Calculated properties

compound & symmetry & case & method & remark & result \\
\hline
AuCuF$_{5}$ & C2/c, No. 15 & point defect Cr$_{Cu}$, 1 of 4 replaced & LDA & doubtful: it includes the strain energy of another functional's geometry & substitution energy -4.6 eV \\
Na2Ca2C3O9 & Amm2 & Cl substituting for O (site 3 of 4), 2.78% Cl & r2SCAN & - & net spin moment of the cell 1 μB; largest spin moment on one atom 0.220 μB \\
Cu$_{2}$Pt & - & (001)-cut slab, approx. thickness 11 Å, Ni instead of the outermost Cu & r2SCAN & doubtful & work function 5.3 eV \\
Ba$_{2}$S$_{2}$Se$_{2}$Si & P2$_{1}$/m, No. 11 & - & MACE-MPA-0 (machine-learned potential) & - & bulk modulus 28 GPa \\
Br$_{6}$Cs$_{2}$Tc & - & (110)-cut slab, about 11 Å thick, orientation given in the ordered crystal's axes, with chlorine in place of the outermost bromine & PBEsol & - & work function 5.3 eV \\
Ge$_{3}$Sn & P3m1, No. 156 & point defect Sn$_{Ge}$ (q = 0) (site 5 of 6), supercell of 32 atoms, under tin-rich conditions & PET-OMat-S (machine-learned potential) & - & defect formation energy 0.2 eV \\
Ge$_{4}$SeTe$_{3}$ & P2/c, No. 13 & (1 1 0) slab, 10.4 Å thin film & PET-OMat-S (machine-learned potential) & doubtful: the cells may differ in a second way, such as a distortion that only some of them made, so their differences needn't come from the stated change & surface energy 0.1 J/m² \\
9R-barium ruthenium trioxide & - & - & LDA & doubtful: it includes the strain energy of another functional's geometry & energy of formation -2.4 eV per atom \\
AsRhS & P2$_{1}$3, No. 198 & (1 1 0) slab, 8.1 Å thin film & HSE06 & - & ionization potential 4.7 eV \\
La2Y2Sn2O & I4/mmm & neutral Y vacancy, 35-atom cell, from the pure elements & r2SCAN & - & defect formation energy 0.8 eV \\
In2AlGa5P6Sb2 & Pm & - & r2SCAN & - & energy of formation -0.3 eV per atom \\
GeLa$_{2}$Zn$_{3}$ & Pmm2, No. 25 & point defect Cd$_{Zn}$ (next to 2 Ge and 1 Zn), 1 of 12 replaced & HSE06 & - & density of states within about 0.4 eV of the Fermi level 0.629 states/eV per atom \\
Ca2Pd3Bi & R-3m & - & PBEsol & - & density of states within about 0.4 eV of the Fermi level 0.463 states/eV per atom \\
Mn$_{3}$NPt & P-4m2, No. 115 & - & PBEsol & - & density of states within about 0.4 eV of the Fermi level 0.815 states/eV per atom; largest spin moment on one atom 2.570 μB \\
MgLaCu2Ga2 & P-3m1 & (10-10) surface, 11.0 Å film & SG4 & doubtful: it includes the strain energy of another functional's geometry & surface energy 1.5 J/m² \\
Al$_{3}$GaLa & I4mm, No. 107 & (1 0 0) slab, 4.3 Å thin film & r2SCAN+rVV10+SOC & doubtful: it includes the strain energy of another functional's geometry & surface energy 1.2 J/m² \\
Ga$_{3}$In$_{3}$Se$_{8}$ & R-3m, No. 166 & point defect Ga$_{Se}$ (q = 0) (next to 2 Ga and 2 In), calculated in a cell of 28 atoms & PBEsol & - & density of states within about 0.4 eV of the Fermi level 0.233 states/eV per atom \\
Al$_{3}$Co$_{8}$In$_{3}$Mn$_{2}$ & Pm, No. 6 & - & r2SCAN & - & density of states within about 0.4 eV of the Fermi level 0.758 states/eV per atom; spin polarisation near the Fermi level -20.62 %; largest spin moment on one atom 3.451 μB; energy of mixing from MnCo4In3 and MnCo4Al3 in the R-3m structure 49.94 meV/atom \\
CrRh$_{8}$ & I4/mmm, No. 139 & - & MS-PBEl & - & computed band gap 0.0 eV \\
LaS$_{2}$Y & R-3m, No. 166 & (11-20) slab, 5.9 Å thin film & PET-MAD-S 1.6 (machine-learned potential) & - & surface energy 1.2 J/m² \\
S$_{2}$Sb & C2/m, No. 12 & 2D slab, 1 layer thick & HSE06+D3 & - & cleavage energy 0.3 J/m² \\
Mg$_{4}$NiRh & P4/mmm, No. 123 & (1 1 0) slab, 4.4 Å thin film & HSE06 & - & density of states within about 0.2 eV of the Fermi level 0.451 states/eV per atom \\
Cu6MnO8 & I4/mmm & Bi substituting for Cu, 1 in 12 & PBEsol & doubtful: the result may have an error that comes from the set-up or the analysis & largest spin moment on one atom 3.429 μB \\
Ba$_{2}$I$_{6}$KTl & R3, No. 146 & point defect V$_{Ba}$ (q = 0) (site 2 of 2), calculated in a cell of 30 atoms & PBEsol & - & computed widest gap near the Fermi level 2.941 eV; computed gap between filled and empty levels 0.819 eV \\